1T-VS2, with the lattice vectors of PtS2
functional: PBE+D3(BJ)
lowest optical-branch frequency at the BZ center (negative for an imaginary mode): 52.29 cm^-1

rhombohedral LiAlTe2 in R-3m
functional: PBE+D3(BJ)
lowest optical-branch frequency at the BZ center (negative for an imaginary mode): 67.06 cm^-1

orthorhombic AlNbO4 in Pnc2, under biaxial strain of -2.25% in the (100) plane
functional: MACE-MPA-0 (machine-learned potential)
lowest optical-branch frequency at the BZ center (negative for an imaginary mode): 139.0 cm^-1

orthorhombic Ti2CdPb in Pmmm, under biaxial strain of -0.75% in the (001) plane
functional: PET-OMAD-S (machine-learned potential)
lowest optical-branch frequency at the BZ center (negative for an imaginary mode): 74.47 cm^-1

γ-InSe in R3m
functional: optB88-vdW
lowest optical-branch frequency at the BZ center (negative for an imaginary mode): 44.02 cm^-1

cubic NbO in Pm-3m, biaxially strained by +2% in the (001) plane, cell otherwise fixed
functional: DFT (PBEsol)
lowest optical-branch frequency at the BZ center (negative for an imaginary mode): 140.0 cm^-1

orthorhombic SnGeSeTe in Pmm2, under biaxial strain of +0.75% in the (001) plane
functional: DFT-LDA
lowest optical-branch frequency at the BZ center (negative for an imaginary mode): 17.20 cm^-1

trigonal Hg2SSe in P3m1, biaxially strained by -3.6% in the (0001) plane, cell otherwise fixed
functional: DFT (PBEsol)
lowest optical-branch frequency at the BZ center (negative for an imaginary mode): 10.77 cm^-1